Calculated properties

[LDA] C₃S₂Ti₆ [C2/m, #12], biaxial ε_∥ = +2%, (100) plane: calculated VBM–CBM gap = 0.00 eV
[HSE06+D3] ordered Zr₀.₂₅Ti₀.₇₅Se₃ [Cm, #8], +1% [100] uniaxial strain, lateral dimensions fixed: average distance from each atom to its closest neighbor = 2.455 Å, shortest bond length from Zr to its first coordination sphere = 2.674 Å, d_max from Zr to its first coordination shell = 2.891 Å
[MACE-MPA-0+D3(BJ) (machine-learned potential)] SrCu2GeSe4 [P3221] (remark: without LO-TO splitting): highest phonon wavenumber at q = 0 (without LO–TO splitting) = 264 1/cm
[r2SCAN] AlIn₂Sb₃ [I4/mmm, #139], +3% [110] uniaxial strain: average DOS within approximately ±0.2 eV of the Fermi level = 0.571 states/eV per atom, E(ε) − E(0) = 6.161 meV atom⁻¹, uniaxial stress (tension positive) = 2.535 GPa